Within r²SCAN+rVV10, a CsCl-type SmRh (111)/cubic Li<sub>2</sub>Se (111) junction is found to have a minimum interfacial distance of 2.53 Å and an interface dipole potential of 1.60 eV. Within r²SCAN+rVV10, a spinel MgSc<sub>2</sub>S<sub>4</sub> (100)/cubic CaO (100) junction is found to have a work of separation W<sub>sep</sub> of 0.62 J/m², a minimum interfacial distance of 1.96 Å and an interface dipole potential of 2.62 eV.